{"formula": "HfAgAu", "sg": "I4mm", "xc": "r2SCAN meta-GGA", "states at the Fermi level [per eV per atom]": 0.29}
{"formula": "La₈RhAu₅", "sg": "I4̄", "xc": "r2SCAN meta-GGA", "states at the Fermi level [per eV per atom]": 1.23}
{"formula": "Li₂Ca₇TlN₂", "sg": "Cmmm", "xc": "r2SCAN meta-GGA", "states at the Fermi level [per eV per atom]": 0.51}
{"formula": "Sr₂CuZn₂", "sg": "C2/m", "xc": "r2SCAN meta-GGA", "states at the Fermi level [per eV per atom]": 0.58}
{"formula": "Ti5NbGa3", "sg": "P63/mcm", "xc": "r2SCAN meta-GGA", "states at the Fermi level [per eV per atom]": 0.48}
{"formula": "YScRuPt", "sg": "P4mm", "xc": "r2SCAN meta-GGA", "states at the Fermi level [per eV per atom]": 0.25}
{"formula": "Li₂RhH₄", "sg": "I4/mmm", "xc": "r2SCAN meta-GGA", "states at the Fermi level [per eV per atom]": 0.057}
{"formula": "Sr₂MgCu₃As₄", "sg": "P4̄m2", "xc": "r2SCAN meta-GGA", "states at the Fermi level [per eV per atom]": 0.14}